gaseous MoCl5(NH2), name: amidopentachloromolybdenum by binary-encounter-Bethe (BEB) theory on G0W0 levels//ωB97X-D3(BJ) (remark: not checked against measurements) -> total electron-impact ionization cross section at 12 eV 0.695 Å², total electron-impact ionization cross section at 15 eV 4.11 Å², total electron-impact ionization cross section at 20 eV 10.4 Å², total electron-impact ionization cross section at 30 eV 18.3 Å², total electron-impact ionization cross section at 50 eV 24.4 Å², total electron-impact ionization cross section at 70 eV 25.4 Å²
gaseous CoF(OH), name: fluoro(hydroxo)cobalt by binary-encounter-Bethe (BEB) theory on G0W0 levels//ωB97X-D3(BJ) (remark: not checked against measurements) -> total electron-impact ionization cross section at 12 eV 0.0509 Å², total electron-impact ionization cross section at 15 eV 0.525 Å², total electron-impact ionization cross section at 20 eV 1.74 Å², total electron-impact ionization cross section at 30 eV 3.59 Å², total electron-impact ionization cross section at 50 eV 5.54 Å², total electron-impact ionization cross section at 70 eV 6.34 Å²
gaseous C2F2, name: difluoroacetylene by binary-encounter-Bethe (BEB) theory on G0W0 levels//ωB97X-D3(BJ) (remark: not checked against measurements) -> total electron-impact ionization cross section at 12 eV 0.0863 Å², total electron-impact ionization cross section at 15 eV 0.524 Å², total electron-impact ionization cross section at 20 eV 1.27 Å², total electron-impact ionization cross section at 30 eV 2.95 Å², total electron-impact ionization cross section at 50 eV 4.75 Å², total electron-impact ionization cross section at 70 eV 5.44 Å²
gaseous IF6, name: iodine hexafluoride by binary-encounter-Bethe (BEB) theory on G0W0 levels//ωB97X-D3(BJ) (remark: not checked against measurements) -> total electron-impact ionization cross section at 12 eV 0.0244 Å², total electron-impact ionization cross section at 15 eV 0.102 Å², total electron-impact ionization cross section at 20 eV 1.20 Å², total electron-impact ionization cross section at 30 eV 4.44 Å², total electron-impact ionization cross section at 50 eV 8.16 Å², total electron-impact ionization cross section at 70 eV 9.81 Å²
gaseous SiH2=NH, name: silanimine by binary-encounter-Bethe (BEB) theory on G0W0 levels//ωB97X-D3(BJ) (remark: not checked against measurements) -> total electron-impact ionization cross section at 12 eV 0.442 Å², total electron-impact ionization cross section at 15 eV 1.26 Å², total electron-impact ionization cross section at 20 eV 2.84 Å², total electron-impact ionization cross section at 30 eV 4.98 Å², total electron-impact ionization cross section at 50 eV 6.50 Å², total electron-impact ionization cross section at 70 eV 6.70 Å²
gaseous GeCl3(NHMe), name: trichloro(methylamino)germane by binary-encounter-Bethe (BEB) theory on G0W0 levels//ωB97X-D3(BJ) (remark: not checked against measurements) -> total electron-impact ionization cross section at 12 eV 0.216 Å², total electron-impact ionization cross section at 15 eV 2.25 Å², total electron-impact ionization cross section at 20 eV 6.63 Å², total electron-impact ionization cross section at 30 eV 12.7 Å², total electron-impact ionization cross section at 50 eV 17.5 Å², total electron-impact ionization cross section at 70 eV 18.4 Å²
gaseous CuO2, name: copper dioxide by binary-encounter-Bethe (BEB) theory on Hartree-Fock orbitals with an ωB97M-V threshold (remark: not checked against measurements; its ionization threshold is unsure; a ground state's spin is unsure) -> total electron-impact ionization cross section at 12 eV 0.0489 Å², total electron-impact ionization cross section at 15 eV 0.289 Å², total electron-impact ionization cross section at 20 eV 1.15 Å²
gaseous MoF2Cl3, name: trichlorodifluoromolybdenum by binary-encounter-Bethe (BEB) theory on G0W0 levels//ωB97X-D3(BJ) (remark: not checked against measurements) -> total electron-impact ionization cross section at 12 eV 0.142 Å², total electron-impact ionization cross section at 15 eV 1.80 Å², total electron-impact ionization cross section at 20 eV 5.44 Å², total electron-impact ionization cross section at 30 eV 10.7 Å², total electron-impact ionization cross section at 50 eV 15.2 Å², total electron-impact ionization cross section at 70 eV 16.4 Å²
gaseous WO2(OH)(OtBu), name: (tert-butoxo)(hydroxo)dioxotungsten by binary-encounter-Bethe (BEB) theory on G0W0 levels//ωB97X-D3(BJ) (remark: not checked against measurements) -> total electron-impact ionization cross section at 12 eV 0.191 Å², total electron-impact ionization cross section at 15 eV 1.88 Å², total electron-impact ionization cross section at 20 eV 6.55 Å², total electron-impact ionization cross section at 30 eV 13.6 Å², total electron-impact ionization cross section at 50 eV 20.1 Å², total electron-impact ionization cross section at 70 eV 21.9 Å²
gaseous RhClBr, name: bromochlororhodium by binary-encounter-Bethe (BEB) theory on G0W0 levels//ωB97X-D3(BJ) (remark: not checked against measurements) -> total electron-impact ionization cross section at 12 eV 0.514 Å², total electron-impact ionization cross section at 15 eV 2.60 Å², total electron-impact ionization cross section at 20 eV 5.81 Å², total electron-impact ionization cross section at 30 eV 9.77 Å², total electron-impact ionization cross section at 50 eV 12.7 Å², total electron-impact ionization cross section at 70 eV 13.2 Å²